First-principles data

Hf$_3$ZrC$_2$N$_2$ (No. 139), (001)-plane biaxial strain: -1.5%; r2SCAN meta-GGA; calculated band-gap energy 0.0 eV
TaTiRu$_2$Co$_2$ (No. 44); GGA-PBEsol; calculated band-gap energy 0.0 eV
HfZr$_2$TiO$_8$ (No. 25); GLLB-SC; calculated band-gap energy 4.8 eV
silicon (Si); HSEsol; calculated band-gap energy 1.1 eV; vs measured: band gap = 1.12 eV (adamantine, 300 K)